Calculated properties

| compound | space group | case | method | substitutional energy [eV] |
|---|---|---|---|---|
| HgAg2SiS4 | Pmn2_1 | substitutional zinc impurity at the mercury site (Zn_Hg), substitution level 1/4 | SevenNet-0+D3(BJ) (machine-learned potential) | -1.17 |